The (10-1) surface of Hf4VO8 [C2/m] was studied in r²SCAN+U+rVV10, where its surface energy γ equals 0.62 J m-2.

The (10-11) surface of Na8Tl7Ni8FeF48 [P312] was studied in r2SCAN, where its surface energy γ equals 0.47 J m-2.

The (12-32) surface of Cs6OCl4 [R-3c] was studied in r²SCAN+rVV10, where its surface energy γ equals 0.26 J m-2.

The (301) surface plane of Ba11Sr4LuO16 [I4/mmm] was studied in r2SCAN, where its surface energy γ equals 0.53 J m-2.

The (30-31) surface of CaNi3Al2 [P6/mmm] (no spin) was studied in r²SCAN+rVV10, where its surface energy γ equals 1.85 J m-2.

The (10-11) surface plane of NaCo2Al9 [P6/mmm] (without spin polarization) was studied in r2SCAN, where its surface energy γ equals 1.38 J m-2.

The (110) surface of Sr3In2(PO4)4 [P21/c] was studied in r2SCAN (remark: may be polar), where its surface energy γ equals 0.93 J m-2.

The (100) surface plane of Sc3HgN [Pm-3m] was studied in r2SCAN, where its surface energy γ equals 1.59 J m-2.